First-principles data

- RbCdInF₆ in P312: r2SCAN+D3(BJ)-ATM static dielectric constant 5.1
- Li2MgGeTe4 in I-4, +1% biaxial strain in the (001) plane: r2SCAN meta-GGA static dielectric constant 8.3